Calculated properties

## rhombohedral CoF4 (cobalt(IV) fluoride) in R-3, rhombohedral
r2SCAN+U results
theoretical density: 3.81 g/cm³
decomposition energy ΔEd (compound minus competing phases): 68 meV per atom

## CsPaO3 in P63/mmc
r2SCAN results
theoretical density: 6.77 g/cm³
decomposition energy ΔEd (compound minus competing phases): 67 meV per atom
cohesive energy (E_coh): 6.35 eV/atom

## TbPt3Ge4 in C2/m
r2SCAN results
theoretical density: 11.98 g/cm³

## monoclinic LiNaCs2F4 in C2, monoclinic
r2SCAN results
theoretical density: 3.89 g/cm³
decomposition energy ΔEd (compound minus competing phases): 89 meV per atom
cohesive energy (E_coh): 3.81 eV/atom

## KFe(CN)2 in C2/m
r2SCAN results
theoretical density: 2.52 g/cm³
decomposition energy ΔEd (compound minus competing phases): 387 meV per atom
cohesive energy (E_coh): 4.96 eV/atom

## NaLaBe4N4 in I422
r2SCAN results
theoretical density: 3.82 g/cm³
cohesive energy (E_coh): 5.07 eV/atom

## SrBiO2Br in Cmcm
r2SCAN+rVV10 results
theoretical density: 6.56 g/cm³
cohesive energy (E_coh): 4.52 eV/atom

## tetragonal GaPt2USi in P4/nmm, tetragonal
r2SCAN results
theoretical density: 13.27 g/cm³
decomposition energy ΔEd (compound minus competing phases): 30 meV per atom
cohesive energy (E_coh): 5.74 eV/atom
electronic DOS g(EF): 0.58 per eV per atom